At the PET-OMat-S (machine-learned potential) level, the (110) surface of monoclinic Au1 Cr1 Pd3 (space group C2/c) (8.6 Å thick layer) (remark: not the ground state) shows an E_surf of 1.5 J/m^2.